1. zinc metagermanate ilmenite: DFT-r2SCAN (remark: without LO-TO splitting) highest-frequency Γ mode without LO–TO splitting 708 cm^-1
2. CoAg7 (space group Fmmm): DFT-r2SCAN lattice parameter a 5.776 angstrom, b-axis lattice constant 5.778 angstrom, lattice parameter c 16.03 angstrom, crystallographic density Dx 10.10 g/cm^3, mean nearest-neighbour distance 2.836 angstrom
3. Ti3Ir2CoAl3 (space group P-62m): DFT-HSE06 volume 14.6 Å³/atom
4. Y2ScAlN4 (space group Pmmm): DFT-r2SCAN volume 12.6 Å³/atom